DFT results

bare Rh(111), Cl atom (in Cl5W; bonded to W, and to Rh of the surface; one of 3 alike) of reacted WCl6 (split into Cl5W (on Rh) and Cl (on Rh)), coverage 1.01 per nm² by PBEsol ΔSCF on r²SCAN+rVV10 geometries (remark: its lab check passed, but had no case like this; other products may be lower) → Cl 2p3/2 core-level binding energy relative to EF (calibrated against one experimental peak) 198.65 eV
a bilayer of MoSSe (S-Mo-Se from the bottom) on MoSe2 in AbA CaC stacking, sites lettered from the bottom, anions in capitals, strained to a common lattice by rev-vdW-DF2 (remark: not checked against measurements) → ΔV (top vacuum − bottom vacuum) 684.0 mV, rigid-layer shear (C) mode frequency 18.0 1/cm, rigid-layer compressional mode frequency 31.7 1/cm
aqueous Si–C bond cleavage in the low-k SiCOH model cluster Si(OH)3–CH3 by H2O with the assistance of ethylenediamine, explicit solvation by 3 further H2O, 1 mol dm⁻³ etchant, by an associative mechanism by r²SCAN-D4/SMD//B3LYP-D4 (remark: this method missed its lab check) → largest free energy barrier at 25 °C measured from the reactants or any preceding minimum 145.3 kJ mol⁻¹, decadic logarithm of the Eyring–Polanyi rate per bond in s⁻¹ at 25 °C with etchant at 1 mol dm⁻³ -12.7
ruthenium monoaluminide (No. 221), v_Ru^{0}, Ru chemical potential set to that of the pure element by r²SCAN (remark: not checked against measurements) → defect formation enthalpy ΔHf 1.81 eV
carborundum (No. 186), P_Si at a single Shockley stacking fault (1SSF) of type (3,1) on (0001), charge state +1 in 4H, measured from its bulk cubic site on whichever side of the polar fault is lower in energy, Zhdanov numbers listed towards the Si-terminated face by PBEsol on rescaled r²SCAN geometries (VASP) (remark: not checked against measurements; uncertain by about 0.005 eV from the potential step across the fault) → E_site (cubic stacking, 0.9 Å from the fault midplane toward the anion face) 0.039 eV, segregation energy in a hexagonally stacked layer 1.6 Å from the fault centre towards the cation face 0.115 eV, E_site (cubic stacking, 3.5 Å from the fault midplane toward the anion face) -0.001 eV
an O vacancy holding two H in amorphous In-Ga-Zn oxide (In:Ga:Zn = 1:2:1) by HISS (remark: a learned potential made the glass; not checked against measurements) → standard deviation among sites of the energy per H to fill the vacancy from gaseous H2, empty vacancy at q = 0, filled vacancy at q = 0, Fermi level at the conduction band edge 0.12 eV, standard deviation among sites of the energy per H to fill the vacancy from gaseous H2, empty vacancy at q = +2, filled vacancy at q = 0, Fermi level at the conduction band edge 0.26 eV
P21/c monoclinic phase of ZrO2 with La dopants on 6.25% of cation sites and Nb co-dopants on 6.25%, σ = 0, single SQS configuration, Zr28La2Nb2O64 by PBEsol (remark: not checked against measurements) → shortest cell edge in the pseudocubic setting 5.158 Å, second-longest pseudocubic lattice parameter 5.238 Å, longest edge of the pseudocubic cell 5.319 Å
gaseous IrCl3 by r²SCAN-D4//PBE0-D3(BJ) → singlet–triplet splitting, ES − ET 18.8 kJ mol⁻¹
amorphous In-Ga-Zn-O (In:Ga:Zn = 1:3:6), Zn atom (bonded to 5 O at 1.96 to 2.35 Å), quenched sample no. 3, free of defects by r²SCAN with semicore states (remark: such values missed their lab check; a learned potential made the glass) → electric quadrupole interaction constant C_Q(⁶⁷Zn) 35.3 MHz
hydroxylated monoclinic ZrO2(-111) with 4.5 bridging OH nm⁻², reaction O-[C3H9Si]* + MoO2Cl2 → O-MoO2Cl* + [C3H9Si]Cl at a full inhibitor layer of (dimethylamino)trimethylsilane (bound by SiMe3(NMe2) + H* → SiC3H9* + C2H7N; 3.0 per nm²), less one molecule per cell,, 1.33 nm² surface unit cell by r²SCAN+rVV10 (remark: not checked against measurements) → ETS relative to the separated reactants -0.63 eV, ETS − EIS, with the adsorbed state as initial state (IS) 1.31 eV, E(adsorbed products) − E(separated reactants) -2.13 eV, reaction energy between isolated reactants and isolated products -1.24 eV
bare NiSi(010), in the setting Pnma, whose b is the shortest axis, C atom (bonded to H and 2 C, and to Ni of the surface) of intact adsorbed acetylacetone (enol), coverage 0.89 per nm² by r²SCAN ΔSCF on r²SCAN+rVV10 geometries (remark: its lab check passed, but had no case like this; the thin slab distorts; the surface is metastable, as it has a lower form) → C 1s core-level binding energy relative to EF (calibrated against one experimental peak) 284.70 eV
bulk FeCl2 (C2/m), etch reaction FeCl2(s) + CO(g) → FeCl2(CO)(g) by HSE06-D3(BJ)//r²SCAN+rVV10 (remark: only r2SCAN+rVV10 has a lab check's verdict) → energy of the overall reaction per atom removed 1.66 eV